formula  system  method  remark  electron energy E_max at peak ionization cross section [eV]
gaseous MgH(NMe2)  name: (dimethylamido)hydridomagnesium  binary-encounter-Bethe (BEB) theory on G0W0 levels//ωB97X-D3(BJ)  not checked against measurements  66
gaseous SiOF(OH)  name: fluoro(hydroxo)oxosilicon  binary-encounter-Bethe (BEB) theory on G0W0 levels//ωB97X-D3(BJ)  not checked against measurements  96
gaseous In(EtCp)Me  name: (ethylcyclopentadienyl)(methyl)indium  binary-encounter-Bethe (BEB) theory on G0W0 levels//ωB97X-D3(BJ)  not checked against measurements  70
gaseous CaCl2  name: calcium dichloride  binary-encounter-Bethe (BEB) theory on G0W0 levels//ωB97X-D3(BJ)  not checked against measurements  60
gaseous MgCp2(OH2)  name: aquabis(cyclopentadienyl)magnesium  binary-encounter-Bethe (BEB) theory on G0W0 levels//ωB97X-D3(BJ)  not checked against measurements  69
gaseous SbMe2Ph  name: dimethyl(phenyl)antimony  binary-encounter-Bethe (BEB) theory on Hartree-Fock orbitals with an ωB97M-V threshold  not checked against measurements  68
gaseous Sn(OH)(dmap)  name: (1-dimethylamino-2-propoxo)(hydroxo)tin  binary-encounter-Bethe (BEB) theory on G0W0 levels//ωB97X-D3(BJ)  not checked against measurements  74
gaseous GaBr2I  name: dibromoiodogallium  binary-encounter-Bethe (BEB) theory on G0W0 levels//ωB97X-D3(BJ)  not checked against measurements  60
gaseous SnCl3(NHtBu)  name: (tert-butylamido)trichlorotin  binary-encounter-Bethe (BEB) theory on G0W0 levels//ωB97X-D3(BJ)  not checked against measurements  70
gaseous Zn(tBu)  name: (tert-butyl)zinc  binary-encounter-Bethe (BEB) theory on G0W0 levels//ωB97X-D3(BJ)  not checked against measurements  74
gaseous Li(O2CH)  name: (formato)lithium  binary-encounter-Bethe (BEB) theory on G0W0 levels//ωB97X-D3(BJ)  not checked against measurements  86
gaseous S(OH)(OtBu)  name: (tert-butoxo)(hydroxo)sulfur  binary-encounter-Bethe (BEB) theory on Hartree-Fock orbitals with an ωB97M-V threshold  not checked against measurements  80
gaseous BMe3(PH3)  name: trimethyl(phosphine)boron  binary-encounter-Bethe (BEB) theory on G0W0 levels//ωB97X-D3(BJ)  not checked against measurements  66
gaseous SnCl(OH)  name: chloro(hydroxo)tin  binary-encounter-Bethe (BEB) theory on G0W0 levels//ωB97X-D3(BJ)  not checked against measurements  68
gaseous SF2  name: sulfur difluoride  binary-encounter-Bethe (BEB) theory on G0W0 levels//ωB97X-D3(BJ)  not checked against measurements  97
gaseous CF2Cl2  name: dichlorodifluoromethane  binary-encounter-Bethe (BEB) theory on G0W0 levels//ωB97X-D3(BJ)  not checked against measurements  88
gaseous CH3C≡CH  name: propyne  binary-encounter-Bethe (BEB) theory on G0W0 levels//ωB97X-D3(BJ)  not checked against measurements  72
gaseous Si(iPr)F3  name: trifluoro(isopropyl)silane  binary-encounter-Bethe (BEB) theory on G0W0 levels//ωB97X-D3(BJ)  not checked against measurements  90
gaseous InMe2(NEt2)  name: (diethylamido)dimethylindium  binary-encounter-Bethe (BEB) theory on G0W0 levels//ωB97X-D3(BJ)  not checked against measurements  72
gaseous CF3OO  name: trifluoromethylperoxyl radical  binary-encounter-Bethe (BEB) theory on G0W0 levels//ωB97X-D3(BJ)  not checked against measurements  117